Calculated properties

formula, symmetry, system, functional, remark, electron effective mass m* [m_0]
La2FeBiO6, R-3, -, GGA-PBE, not the ground state, 0.87
ZnSnPbCl6, P312, -, r²SCAN, -, 0.35
W3MoSe8, "P-6m2, #187", +0.5% isotropic strain within the (0001) plane, GGA-PBEsol, -, 0.49
TiGe3C4, "P3m1, #156", -, LDA, -, 0.47
Al2TaSbO8, P2, -, r2SCAN+rVV10, -, 0.80
ScNbO4, P-4m2, at 2 GPa, GGA-PBE, doubtful, 0.64
SnSiO4, "P21, #4", -, mBJ, -, 0.75
TiHfO4, Cmmm, "+1.6% biaxial strain in the (001) plane, other dimensions held", LDA, -, 0.93